We ran DFT (PBEsol) on L12 VRh<sub>3</sub> (remark: not checked against measurements) and found that its electron-phonon coupling strength λ is 0.298, its transport EPC constant λ<sub>tr</sub> is 0.310 and its logarithmically averaged phonon energy ħω_log is 21.7 meV. We ran PBEsol on r2SCAN+rVV10 geometries on anatase TiO2 with 2 Ga for Ti and 1 W for Ti in 16 formula units (lowest arrangement found, stress-free, space group P-4m2, the ideal anatase cell's axes a ≤ b) (remark: not checked against measurements) and found that its average Born effective charge of W along the a axis is 6.80 e, its average Born dynamical charge of W along b is 6.80 e, its mean W Born charge Z* parallel to the c axis is 7.52 e, its average Born effective charge of O along the a axis is -3.06 e, its average Born dynamical charge of O along b is -3.06 e and its mean O Born charge Z* parallel to the c axis is -2.70 e.